Calculated properties

| formula | space group | case | functional | maximum local spin moment [μB] | strain-induced change in total energy [meV atom⁻¹] | tangential stress [GPa] |
|---|---|---|---|---|---|---|
| WV2S2Se4 | P3m1 | +1.5% shear strain between [11-20] and [1-100] | r2SCAN+D3(BJ) | 1.089 | 0.872 | 0.919 |